Simulation summary

Calculations on YZrTe2 (P-3m1, no. 164) with r2SCAN+rVV10 (remark: the crystal is unstable) yield an energy released on reaction with solid magnesium of 1.92 eV per Mg atom.
Calculations on Zr3BeB5 (P-62m, no. 189) with r2SCAN meta-GGA yield an energy released on reaction with solid magnesium of 0.00 eV per Mg atom and a first-stage gravimetric Mg uptake capacity of 0.0 %.
Calculations on Ti3TaO (Pm-3m, no. 221) with r2SCAN meta-GGA yield an energy released on reaction with solid magnesium of 0.00 eV per Mg atom and a first-stage gravimetric Mg uptake capacity of 0.0 %.
With r2SCAN meta-GGA, we obtain for Ti4Co2O (Fd-3m) (remark: the crystal is unstable) an energy released on reaction with solid magnesium of 0.74 eV per Mg atom.
Calculations on KY4CoNi2C9 (Pmn21, no. 31) with r2SCAN meta-GGA (remark: the crystal is unstable) yield an energy released on reaction with solid magnesium of 0.05 eV per Mg atom.
With r2SCAN meta-GGA, we obtain for Hf6CoSb2 (P-62m, no. 189) an energy released on reaction with solid magnesium of 0.00 eV per Mg atom and a first-stage gravimetric Mg uptake capacity of 0.0 %.
Calculations on Zr4Zn2O (C2/m) with r2SCAN meta-GGA (remark: the crystal is unstable) yield an energy released on reaction with solid magnesium of 0.58 eV per Mg atom.
With r2SCAN meta-GGA, we obtain for MgZr3N (P3m1, no. 156) (remark: the crystal is unstable) an energy released on reaction with solid magnesium of 0.01 eV per Mg atom.
Calculations on YNiAl (P-62m, no. 189) with r2SCAN meta-GGA yield an energy released on reaction with solid magnesium of 0.02 eV per Mg atom and a first-stage gravimetric Mg uptake capacity of 46.4 %.
Calculations on Sc6In2N (Fm-3m) with r2SCAN meta-GGA (remark: the crystal is unstable) yield an energy released on reaction with solid magnesium of 0.11 eV per Mg atom.
With r2SCAN meta-GGA, we obtain for eta-carbide-type Ti4Ni2O an energy released on reaction with solid magnesium of 0.00 eV per Mg atom and a first-stage gravimetric Mg uptake capacity of 0.0 %.
With r2SCAN meta-GGA, we obtain for Hf6NiGaSb (P-6) an energy released on reaction with solid magnesium of 0.00 eV per Mg atom and a first-stage gravimetric Mg uptake capacity of 0.0 %.
Calculations on Zr5Si3O (P63/mcm, no. 193) with r2SCAN meta-GGA (remark: the crystal is unstable) yield an energy released on reaction with solid magnesium of 0.66 eV per Mg atom.
With r2SCAN meta-GGA, we obtain for MoAl3 (Immm, no. 71) (remark: the crystal is unstable) an energy released on reaction with solid magnesium of 0.01 eV per Mg atom.
With r2SCAN+rVV10, we obtain for Ba3ThN2Br (R3m, no. 160) (remark: the crystal is unstable) an energy released on reaction with solid magnesium of 0.65 eV per Mg atom.
Calculations on Y2Hf2Cu2O (I4/mmm, no. 139) with r2SCAN meta-GGA (remark: the crystal is unstable) yield an energy released on reaction with solid magnesium of 1.37 eV per Mg atom.
With r2SCAN meta-GGA, we obtain for KPaN2 (R-3m) an energy released on reaction with solid magnesium of 0.77 eV per Mg atom and a first-stage gravimetric Mg uptake capacity of 5.0 %.
With r2SCAN meta-GGA, we obtain for Lu3InO (Pm-3m, no. 221) (remark: the crystal is unstable) an energy released on reaction with solid magnesium of 0.61 eV per Mg atom.
With r2SCAN meta-GGA, we obtain for Hf6NiAlSb (I4cm, no. 108) an energy released on reaction with solid magnesium of 0.00 eV per Mg atom and a first-stage gravimetric Mg uptake capacity of 0.0 %.
With r2SCAN meta-GGA, we obtain for ThNi4Al (Cmmm) an energy released on reaction with solid magnesium of 0.02 eV per Mg atom and a first-stage gravimetric Mg uptake capacity of 18.0 %.
Calculations on Ba3LaN2Br (R3m) with r2SCAN+rVV10 (remark: the crystal is unstable) yield an energy released on reaction with solid magnesium of 0.66 eV per Mg atom.
Calculations on YSc2B6 (P6/mmm, no. 191) with r2SCAN meta-GGA (remark: the crystal is unstable) yield an energy released on reaction with solid magnesium of 0.38 eV per Mg atom.
Calculations on Nd2PtSi3 (P6222, no. 180) with r2SCAN meta-GGA yield an energy released on reaction with solid magnesium of 0.05 eV per Mg atom and a first-stage gravimetric Mg uptake capacity of 23.5 %.
Calculations on NdPtAl2 (Cmcm, no. 63) with r2SCAN meta-GGA yield an energy released on reaction with solid magnesium of 0.02 eV per Mg atom and a first-stage gravimetric Mg uptake capacity of 37.7 %.